{"formula": "AgPt8", "sg": "I4/mmm, #139", "xc": "HSE12s", "theoretical band gap [eV]": 0.00}
{"formula": "AlMoTi2", "sg": "P4/mmm, #123", "xc": "r2SCAN meta-GGA", "N(E) within ~0.2 eV of E_F [states/eV per atom]": 0.610, "average Fermi velocity [10⁵ m/s]": 3.811, "arithmetic mean of the Voigt and Reuss shear moduli [GPa]": 62.61, "Young's modulus E in the Hill approximation [GPa]": 164.1, "c11 [GPa]": 239.0, "c12 [GPa]": 110.6}
{"formula": "Cl6HgNa2Pb", "sg": "R3, #146", "xc": "HSEsol+SOC", "theoretical min. direct gap [eV]": 3.543}
{"formula": "CdPbSn2Te4", "sg": "P2/m, #10", "case": "-0.8% [001] uniaxial strain", "xc": "BEEF-vdW", "theoretical band gap [eV]": 0.00}
{"formula": "indium orthophosphate", "sg": "I-4, #82", "xc": "SevenNet-0+D3(BJ) (machine-learned potential)", "arithmetic mean of the Voigt and Reuss shear moduli [GPa]": 9.60, "Young's modulus E in the Hill approximation [GPa]": 24.37, "structural energy difference relative to the I41/amd form [meV atom⁻¹]": 105.1, "Voigt-Reuss-Hill Poisson ratio ν_VRH": 0.270, "polycrystalline longitudinal sound velocity [km s⁻¹]": 3.007, "speed of sound (shear waves, polycrystal) [km s⁻¹]": 1.689}
{"formula": "As2ScY", "sg": "R-3m, #166", "xc": "r2SCAN meta-GGA", "N(E) within ~0.2 eV of E_F [states/eV per atom]": 0.098, "arithmetic mean of the Voigt and Reuss shear moduli [GPa]": 57.88, "Young's modulus E in the Hill approximation [GPa]": 141.8, "c11 [GPa]": 159.4, "c12 [GPa]": 44.01, "c13 [GPa]": 54.92}
{"formula": "Mg2Pd2Sn", "sg": "Immm, #71", "xc": "PET-OMat-S (machine-learned potential)", "formation enthalpy [eV atom⁻¹]": -0.54}
{"formula": "Ga2Te5", "sg": "Cmc21", "xc": "r2SCAN+rVV10", "electron band mass [m_e]": 0.30}